At the r2SCAN meta-GGA level, an O atom (bonded to 2 In and 2 Zn; 3.21 Å from the defect) at an O vacancy (charge 0; the missing O was bonded to 1 In, 1 Ga and 1 Zn; nearest metals Ga at 1.6 Å, In at 1.8 Å, Zn at 1.9 Å, Zn at 3.1 Å and Zn at 3.1 Å) in amorphous InGaZnO4 of low density (5.53 g/cm³) (remark: not checked against measurements; a learned potential made the glass; includes a lasting rearrangement of the glass; with the core hole its sign may differ) shows an initial-state contribution to the O 1s binding energy shift from the average over O atoms in the defect-free film of -0.05 eV and an initial-state contribution to the O 1s binding energy shift, referenced to the same atom with no defect present of -0.24 eV.